Calculated properties

r2SCAN predicts that wurtzite AlN co-doped with Ca (8.33% of cation sites) and Ti (8.33% of cation sites) ((0001) film, in-plane biaxial strain -1%, a single quasi-random Al40Ca4Ti4N48 configuration, best (lowest) unconstrained path found for reversing P in 48 f.u.) (remark: not checked against measurements) has a ferroelectric switching energy barrier of 81.6 meV per formula unit. r2SCAN-D4/SMD//B3LYP-D4 predicts that Ge–Si bond cleavage in GeH(SiH3)2-SiH3 (a cluster model of SiGe) by HF together with H3O⁺ in aqueous solution (3 additional explicit waters, 1 M preassociated etchant, dissociative mechanism) (remark: this method missed its lab check; ωB97M-V's barriers for Ge and SiGe are far above those from measured etch rates) has a ΔG‡(25 °C, largest rise from reactants or any earlier minimum) of 180.4 kJ mol⁻¹ and a base-10 logarithm of the per-bond Eyring rate in s⁻¹ at 25 °C and a pre-associated etchant concentration of 1 mol L⁻¹ of -18.8. rev-vdW-DF2 gives Ti(N(CH3)2)3Cp adsorbed on Si-terminated C54-TiSi2(111) precovered with 2.8 (Cp) per nm² (1.82 nm² cell) (remark: this method missed its lab check on clean surfaces) a formation energy E_f with respect to Ti(N(CH3)2)3Cp(g) of -0.69 eV. ωB97X-D3(BJ) gives PtF6 + CH3SH → Pt(CH3S)F5 + HF (gas-phase protonolysis) a r_H–F (new bond in product 2) of 0.93 Å and a Mayer's bond order for the new hydrogen-fluorine bond in the second-listed product of 0.97.